Computed values

When YAg2Al (110) in Fm-3m, No. 225 (thickness t = 11.9 Å) is calculated with HISS (remark: doubtful: it includes the strain energy of another functional's geometry), the specific surface energy is 1.20 J/m2.
We ran HSE06 on La2TaN3O (100) in Immm, No. 71 (thickness t = 9.9 Å) and found that its E_vac − E_VBM is 3.37 eV.